Simulation summary

GaEt3 adsorbed on fluorinated anatase TiO2(101), with 5.2 terminal F and 5.2 bridging F per nm², coverage 0.86 per nm², intact by rev-vdW-DF2//r2SCAN+rVV10 (remark: not checked against measurements; partly dissociated, with a bond stretched by over 18%; the gap nearly closes, so it's sensitive to the cell and method) => Ead (negative values indicate attraction to the surface) -0.90 eV
orthorhombic silicon carbodiimide nitride in Aea2, #41, K-on-Si substitution (K_Si) by DD-RSH-CAM => nearest-neighbor K-C distance (charge state -1) 2.62 Å, K off-site displacement, q = -1 1.67 Å, nearest-neighbor K-N distance (charge state -2) 2.52 Å, K off-site displacement, q = -2 1.54 Å, nearest-neighbor K-N distance (charge state -3) 2.49 Å, K off-site displacement, q = -3 1.27 Å
dehydroxylated α-quartz SiO2(0001) with a siloxane-bridge termination, band of the N-C stretch of CH2 bonded to C and N (mixed with the N-C stretch of CH3 bonded to N; the highest in wavenumber of 3 such; 3 modes per cell) at the reacting site after the step Hf(NEtMe)4 → Hf(NEtMe)3* + NEtMe*, 1.4 nm² cell by r2SCAN+rVV10 (remark: the product may have lower forms) => average bond length for the stretching mode 1.455 Å, Cartesian interatomic force constant along the bond 19.0 eV/Å², participation of the named motion in the band 43 %
amorphous Ga-Zn oxide (Ga:Zn = 1:1), O atom (bonded to 1 Ga and 2 Zn; 3.89 Å from the defect) at an O vacancy holding two H (charge +2; as one H on metal and a hydroxyl; the missing O was bonded to 2 Ga and 1 Zn; nearest metals Ga at 1.9 Å, Ga at 1.9 Å, Ga at 3.5 Å, Zn at 3.8 Å and Ga at 3.8 Å) by LAK on r2SCAN geometries (remark: such values missed their lab check; a learned potential made the glass; includes a lasting rearrangement of the glass) => ¹⁷O C_Q 5.34 MHz
the reaction Rh(CH2CHCHCH2)(Cp)* → Rh(CH2CHCCH2)(Cp)* + H* on Rh(111) precovered with 10.2 O per nm², 1.57 nm² cell by harmonic transition-state theory on r2SCAN+rVV10//rev-vdW-DF2 (remark: the same calculation in rev-vdW-DF2 missed its lab check on clean surfaces' barriers; an adsorbate's ring lies on the surface, and has nearly left its metal; the slab's lower magnetic state isn't used; may be too fast, as any rise to the separated fragments isn't counted) => lg(k_fwd/s⁻¹) at 200 °C -2.0, lg(k_fwd/s⁻¹) at 300 °C 1.0, lg(k_fwd/s⁻¹) at 400 °C 3.0
clean GaN(10-10), reaction Al(CH3)3(g) → Al(CH3)2* + CH3* (dissociative adsorption; Al(CH3)2 goes to the N atom and CH3 to the Ga atom) at two top atoms that face each other across a trough (bare Ga and bare N), 1.32 nm² cell by r2SCAN+rVV10 => transition-state interatomic distance of the Al–N bond made in the reaction 1.97 Å, transition-state interatomic distance of the C–Ga bond made in the reaction 2.30 Å, d(Al–C) at the TS (bond cleaved) 2.10 Å, νi(TS), lower bound 266 cm⁻¹
HfZrO4 in Pc, Al on Hf's site next to interstitial H, polar orthorhombic phase, Hf and Zr in alternate (001) planes, charge +1, spin 1/2, about C1 symmetry, nucleus: Al with 6 O at 1.86 to 2.14 Å and 1 H at 2.13 Å, part of the defect, 2.14 Å from the atom with the most spin by r2SCAN on HSE06 geometries (remark: a lower, rearranged state exists) => aluminum-27 nuclear quadrupole coupling eQV_zz/h 4.10 MHz, spin-up minus spin-down electron count in the atom's Voronoi cell -0.005 electrons
trigonal tantalum hemicarbide in P-3m1, #164, vacancy-assisted Sb migration, on Ta's site, paired with a vacancy of Ta by RPBE on r2SCAN geometries (remark: the same calculation in r2SCAN missed its lab check) => activation energy of diffusion at a fixed vacancy concentration 2.96 eV
amorphous In-Ga oxide (In:Ga = 1:1), O atom (bonded to 2 In and 1 Ga; 3.06 Å from the defect) at an O vacancy with one H 3.2 Å away (charge -1; as H on metal; the missing O was bonded to 1 In and 2 Ga; the metals nearest to the vacant site are In at 1.7 Å, Ga at 1.7 Å, Ga at 2.2 Å, Ga at 2.6 Å and Ga at 3.5 Å) by r²SCAN (remark: such values missed their lab check; a learned potential made the glass; metals trap two of the electrons, and in HSE06 such forms are almost never as stable as charge +1; includes a lasting rearrangement of the glass) => ¹⁷O C_Q 5.42 MHz, EFG asymmetry parameter η 0.53
bare CoSi2(111), ending in a Si-Co-Si trilayer, ordered monolayer of the thiol C8H18S (R-SH → RS* + ½ H2, R = octyl), 3.28 molecules per nm², 2 per cell by optB88-vdW on rev-vdW-DF2 geometries (remark: this kind of calculation missed its lab check; such changes were mostly too negative; noisy by about 0.05 eV) => ΔΦ -1.55 eV
free-standing (101) slab of tetragonal (P42/nmc) ZrO2 with 6 cation layers, indexed on a 3.6 × 3.6 × 5.2 Å cell, with 2 H2O taken up on each face, doped with 2 La for Zr and 1 O vacancy per 45 Å² cell, dopants in the outermost cation layer by r2SCAN on r2SCAN+rVV10 geometries (remark: the same calculation in r2SCAN+rVV10 missed its lab check; includes a lasting rearrangement of the host) => energy of segregation from the slab's innermost layers (negative when energetically favourable) -0.663 eV per La
4H-silicon carbide, vanadium-on-Si substitution complexed with the Si vacancy, on the hexagonal site of Si and the quasi-cubic site of Si, net spin 2 μB at charge -1 and 1 μB at charge -2 by HSE06 + one-dimensional multiphonon theory (remark: the spin is unsure; from an extrapolated curve; such values missed their lab check badly, and real capture can be far faster) => σn (direct multiphonon, 300 K, q = -1) 4.7e-19 cm², σn (direct multiphonon, 150 K, q = -1) 9e-20 cm², σn (direct multiphonon, 450 K, q = -1) 1.3e-18 cm², direct multiphonon electron capture coefficient at 300 K for the defect in charge state -1 9.3e-12 cm³/s, activation energy of the electron capture cross-section near 300 K, charge state -1 0.06 eV
gas-phase dissociative ionization e⁻ + Ge(NH2)(dmamp) → Ge(dmamp)⁺ + NH2 + 2 e⁻, dmamp: 1-dimethylamino-2-methyl-2-propoxo by PBE0-D3(BJ)//ωB97X-D3(BJ) (remark: not checked against measurements) => thermodynamic energy threshold E_thr at 0 K 8.57 eV
*SiHN(CH2CH(CH3)(O))(CH3)2 → *dmap + *SiH step on nickel (111), dmap: 1-dimethylamino-2-propoxide by r2SCAN+rVV10//rev-vdW-DF2 (remark: the same calculation in rev-vdW-DF2 missed its lab check) => intrinsic activation energy of the surface step, from the adsorbed reactant 0.29 eV
rutile-type TiO2 with 2 Al and 1 Mo substituted on the Ti sublattice per 8-formula-unit cell, lowest arrangement found, stress-free, space group Imm2, the ideal rutile cell's axes a ≤ b, single domain at 0 K and fixed strain by r2SCAN+rVV10 with PBEsol's Born charges and ε∞ (remark: this method missed its lab check; another form of the cell is lower in this method; functionals give different space groups; the cell is polar, so this may be a frozen ferroelectric's response; undoped rutile TiO2 comes out much too soft) => mean static dielectric constant ε0 85.1, static εr (E ∥ a) 98.1, b-axis static dielectric constant 98.1, c-axis static κ 58.9
the reactant complex of the gas-phase ligand exchange Ta(CH3)2Br3 + Al(CH3)3 → Ta(CH3)3Br2 + Al(CH3)2Br, singlet by ωB97X-D3(BJ) => tantalum–bromine distance for the bond that the reaction cleaves 2.53 Å, Mayer bond order of the Ta–Br bond broken in the reaction 0.91, aluminum–carbon distance for the bond that the reaction cleaves 1.97 Å, Mayer bond order of the Al–C bond broken in the reaction 1.04, Ta-C bond distance (bond that forms during the reaction) 4.35 Å, bond order (Mayer) of the Ta–C bond formed on going from reactants to products 0.00
clean InN(10-10), reaction C3H8(g) → CH(CH3)2* + H* (dissociative adsorption; CH(CH3)2 goes to the In atom and H to the N atom) at two top atoms that face each other across a trough (bare In and bare N), 1.61 nm² cell by RPBE//r2SCAN+rVV10 (remark: r2SCAN+rVV10 missed its lab check on barriers) => energy barrier measured from the adsorbed state 0.98 eV, apparent activation energy (TS relative to the separated reactants) 1.20 eV, reverse activation energy 1.61 eV, overall kinetic barrier (largest cumulative energy climb between any state and a later one) 1.20 eV
substitutional B on Si sites at the CoSi(001)/TiN(111) interface (B20 CoSi, N-terminated TiN), one solute atom per 1.15 nm², matched at 6:15 surface cells, rotated by 0°, TiN strained by 1.5% and -2.4% by GGA-PBEsol (remark: the same calculation in r2SCAN missed its lab check; an idealized interface, with no sites tried inside the TiN; the interface was relaxed in a higher electronic state) => change in Griffith work of interfacial separation per solute atom (Rice-Wang, negative if embrittling), solute on the TiN fracture surface -0.70 eV
w-aluminum nitride, Zr-on-Al substitution (Zr_Al), charge -1, spin 1, about C3v symmetry, nucleus: Al with 4 N at 1.86 to 1.93 Å, 2.84 Å from the atom with the most spin, mean of 3 alike by PBEsol on HSE06 geometries => aluminum-27 nuclear quadrupole coupling eQV_zz/h 1.27 MHz, spin-up minus spin-down electron count in the atom's Voronoi cell 0.074 electrons
pristine Ta(110), C atom (bonded to H and 2 C, and to 2 Ta of the surface; C-C 1.45 to 1.50 Å, C-surface Ta 2.35 to 2.42 Å) of intact adsorbed pyridine, coverage 0.81 per nm² by PBEsol ΔSCF on r2SCAN+rVV10 geometries (remark: its lab check passed, but had no case like this) => C 1s binding energy (referenced to the Fermi level, calibrated to one measured line) 284.67 eV
WO3 in the amorphous state, reaction W-O + H2O → W-OH + H-O of one molecule with one W-O bond, lowest found in a search over such bonds by r2SCAN+rVV10 (remark: this method missed its lab check on reaction energies; a learned potential made the glass; its cells are open ones, with large voids; the search is unsure in glasses with a metal) => reaction energy relative to the gas-phase molecule and the pristine glass (negative = exothermic) -1.32 eV
bare In0.5Ga0.5As (110) substrate, surface Ga atom (bonded to 3 As, and to F of the adsorbate; 0.4 Å below the adsorbate-free surface's top heavy atom) beside reacted XeF2 (split into Xe (with no bond to the surface), F (on Ga) and F (on As)), coverage 0.69 per nm² by r2SCAN ΔSCF on r2SCAN+rVV10 geometries (remark: its lab check passed, but had no case like this; the alloy is an ordered stand-in; other products may be lower) => EB(Ga 2p3/2) − EB(substrate Ga 2p3/2) -0.13 eV, initial-state contribution to the Ga 2p3/2 core-level shift relative to the substrate peak -0.65 eV, screening component of the substrate-referenced gallium 2p3/2 binding-energy shift 0.52 eV
ferroelectric orthorhombic (Pca2_1) Hf0.5Zr0.5O2(001) sandwiched between RuAl(110) electrodes under short-circuit conditions, 8 cation planes thick, ordered alloy, CsCl-type RuAl strained to fit the film, abrupt single-domain model, polarization counted from cubic fluorite, with 1/2 F added for each outermost cation at its top interface, polarized toward the top interface by RPBE on r2SCAN+rVV10 geometries (remark: not checked against measurements) => Δ(E_CBM − EF) at the top interface relative to the stoichiometric termination 0.45 eV
bimolecular oxidative-addition reaction between RhCl(CO)2(g) and Cl2(g) producing RhCl3(CO)2(g) by ωB97X-D3(BJ) => S(products) − S(reactants) at 298 K and 1 bar -151.6 J/(mol K), vibrational zero-point term in ΔrH 4.5 kJ/mol